First-principles data

In3 Pb3 Sc2 (P-4m2, no. 115)
functional: DFT-r2SCAN
density: 8.73 g/cm³
cohesive energy: 3.20 eV/atom
states at Fermi level: 0.53 per eV per atom